Simulation summary

Task: estimate the r2SCAN on r2SCAN+rVV10 geometries result for a surface O atom (bonded to H and In, and to Ga of the adsorbate; 0.8 Å above the adsorbate-free surface's top heavy atom) beside the adsorbed product of the step O-GaMe2* + H2O → O-GaMe(OH)* + CH4 (earlier: GaMe3 binds at O-H and loses Me as CH4) on hydroxylated bixbyite In2O3(111), with 3.4 bridging OH per nm² (coverage 0.56 per nm²) (remark: the product may have lower forms).
Answer: Bader charge of O (ground state) -1.29 e and Bader charge of O (with the core hole, counting its charge) -0.84 e

Q: What does r2SCAN+rVV10 give for Si2H6 adsorbed on Si(111), with one Cl on each top Si atom (coverage 0.87 per nm², intact) (remark: at best metastable, as a reacted form is lower in r2SCAN+rVV10)?
A: The deformation energy of the surface is 0.00 eV, the deformation energy of the adsorbate is 0.01 eV, the interaction energy of the deformed adsorbate and surface is -0.21 eV and the nonlocal dispersion term of the adsorption energy is -0.16 eV.

Q: What does ωB97X-D3(BJ) give for the gas-phase reaction GaFI2 + HI → GaI3 + HF?
A: The reaction entropy at 298 K and 1 bar is -17.2 J/(mol K) and the zero-point contribution to the reaction enthalpy is 6.7 kJ/mol.

Q: What does r2SCAN+rVV10 give for the band of the Al-O stretch of OH bonded to Al (mixed with the bend of OH bonded to Al; 3 modes per cell) at the reacting site before the step O-H* + SiMe3(NMe2) → O-SiMe3* + HNMe2 on AlN(10-10), with one OH on each top Al and one H on each top N (0.9 nm² cell) (remark: not checked against measurements)?
A: The infrared intensity (per cell, field normal to the surface) is 200 km/mol.

Q: What does LAK on r2SCAN geometries give for rutile GeO2:Nb (P42/mnm) with Nb_Ge on 4.17% of Ge sites, 1.5×10²¹ cm⁻³ (periodic dopants in charge state q = 0, undoped lattice parameters from r2SCAN, w/o SOC) (remark: not checked against measurements)?
A: The mean energy of the majority-spin Nb d level in the conduction band (above the valence band edge) is 4.20 eV, the bottom of the majority-spin Nb d level in the conduction band (above the valence band edge) is 3.98 eV, the top of the majority-spin Nb d level in the conduction band (above the valence band edge) is 4.41 eV, the filling of the majority-spin Nb d level in the conduction band is 0.0 % and the share on Nb of the majority-spin Nb d level in the conduction band is 73 %.

Q: What does LAK on r2SCAN geometries give for an O atom (bonded to 2 In and 1 Ga; 2.90 Å from the defect) at an O vacancy holding two H (charge +2; as one H on metal and a hydroxyl; the missing O was bonded to 1 In and 2 Ga; nearest metals Ga at 1.8 Å, Ga at 1.9 Å, In at 2.5 Å, Ga at 3.2 Å and Ga at 3.6 Å) in a-In-Ga-O (cation ratio In:Ga = 1:5) (remark: such values missed their lab check; a learned potential made the glass; the sign means little, as η is near 1)?
A: The quadrupole coupling C_Q of ¹⁷O is 4.48 MHz.

Q: What does r2SCAN ΔSCF on r2SCAN+rVV10 geometries give for a C atom (bonded to 3 H and N; one of 4 alike) of intact adsorbed SiMe2(NMe2)2 on bare In0.5Ga0.5As(110) (coverage 0.69 per nm²) (remark: not checked against measurements; the alloy is an ordered stand-in)?
A: The core-level C 1s binding-energy shift (relative to C bonded to 3 H and N in gaseous SiMe2(NMe2)2) is -0.20 eV, the initial-state part of the C 1s shift (relative to C bonded to 3 H and N in gaseous SiMe2(NMe2)2) is 0.99 eV and the final-state (screening) part of the C 1s shift (relative to C bonded to 3 H and N in gaseous SiMe2(NMe2)2) is -1.19 eV.

Q: What does PBEsol ΔSCF on r2SCAN geometries give for a Be-on-Ga substitution adjacent to a Sn-on-Ga substitution in wurtzite gallium mononitride (charge 0, atom: Be with 4 N at 1.79 to 1.86 Å, part of the defect) (remark: such values missed their lab check, which had only other elements)?
A: The core-level Be 1s binding-energy shift (relative to Be on Ga's site at charge -1) is 0.44 eV.

Task: estimate the r2SCAN ΔSCF on r2SCAN+rVV10 geometries result for a Ge atom (bonded to 2 Cl, and to 3 Cu of the surface) of intact adsorbed GeCl2 on clean Cu(111) (adsorption density 1.14 nm⁻²) (remark: its lab check passed, but had no case like this; a 3p hole stands in for the 3d one; at best metastable, as a reacted form is lower).
Answer: core-level Ge 3d5/2 binding energy (from the Fermi level, calibrated to one measured line) 29.70 eV

Task: estimate the PBEsol on HSE06 geometries result for a Hg-on-Ti substitution in tetragonal strontium titanium trioxide in I4/mcm, no. 140 (charge -1, spin 1/2, about C1 symmetry, nucleus: Sr with 11 O at 2.54 to 2.91 Å, 3.41 Å from the atom with the most spin, mean of 2 alike) (remark: this charge is never the stable one; some of the distortion may be the host's own).
Answer: quadrupole coupling eQVzz/h of ⁸⁷Sr -13.9 MHz and net spin on the atom (in its Voronoi cell) -0.001 electrons

Task: estimate the r2SCAN on r2SCAN+rVV10 geometries result for an isolated slab with 6 metal-atom layers built from bulk P21/c HfO2 in the (001) orientation ((2×1) slab cell, clean, 1 Ba-for-Hf substitution and 1 V_O per 53 Å² surface unit cell, dopants in the surface cation plane) (remark: not checked against measurements; includes a lasting rearrangement of the host).
Answer: solution energy (taking up rock-salt BaO and giving off monoclinic HfO2) -1.744 eV per Ba and change on doping in the vacuum-level step (face near the dopants minus far face) -1.85 eV

Task: estimate the r²SCAN result for a Zn atom (bonded to 4 O; 3.89 Å from the defect) at an O vacancy with one H 2.1 Å away (charge -1; as H on metal; the missing O was bonded to 1 In, 1 Ga and 1 Zn; the metals nearest to the vacant site are Zn at 1.5 Å, Ga at 1.6 Å, In at 2.4 Å, Ga at 3.1 Å and Zn at 3.3 Å) in a-InGaZnO (In:Ga:Zn = 1:3:2) (remark: such values missed their lab check; a learned potential made the glass; the structure isn't a minimum in HSE06; metals trap two of the electrons, and in HSE06 such forms are almost never as stable as charge +1).
Answer: quadrupole coupling C_Q of ⁶⁷Zn 20.1 MHz and field-gradient asymmetry η 0.18

Q: What does r2SCAN+rVV10//rev-vdW-DF2 give for SiH3N(CH3)2 adsorbed on Si-terminated C54-TiSi2(111) precovered with 1.7 C6H6 per nm² (1.82 nm² cell) (remark: the same calculation in rev-vdW-DF2 missed its lab check on clean surfaces)?
A: The adsorption energy (negative if bound) is -1.06 eV.

Task: estimate the r2SCAN+rVV10 result for O-deficient, C-doped monoclinic HfO2 (P21/c), 3.12% of anion sites holding C and 3.12% of O sites empty for charge neutrality (fully relaxed Hf32C2O60 supercell) (remark: not checked against measurements).
Answer: mean optical permittivity 4.76

Task: estimate the RPBE//rev-vdW-DF2 result for HCO adsorbed on Ir(211) precovered with 1.6 (MeCp) per nm² (1.82 nm² cell) (remark: the same calculation in rev-vdW-DF2 missed its lab check on clean surfaces).
Answer: formation energy (against CH4(g), H2O(g) and H2(g)) 1.22 eV

Q: What does CCSD(T)//ωB97X-D3(BJ) give for the bimolecular gas-phase exchange WO2Cl2 + SiF4 → WO2ClF + SiClF3 (remark: not checked against measurements)?
A: The reaction enthalpy at 298 K is 63.1 kJ/mol.